| Crystal | Space group | System | Functional | Remark | ε(+1/-1) − E<sub>v</sub> [eV] | E<sub>c</sub> − ε(+1/-1) [eV] |
|---|---|---|---|---|---|---|
| Hg4BeSe5 | I-4 | Li on Be's site | DD-RSH-CAM | further charges may be stable | 0.11 | 0.66 |
| elpasolite Cs<sub>2</sub>NaErCl<sub>6</sub> | - | point defect Vac<sub>Na</sub> | hybrid DFT (HSE06) | further charges may be stable; 4f levels left out | 1.05 | 5.67 |